Calculated properties

Formula & System & Theory & Remark & Computed widest gap in the density of states around E$_{F}$ [eV] & expt. \\
\hline
rock-salt SrS & neutral H interstitial, simulation box of 32 atoms & HSE06@PBE & doubtful & 1.496 & undoped SrS (rock salt, Fm-3m): band gap = 4.3 eV (indirect) \\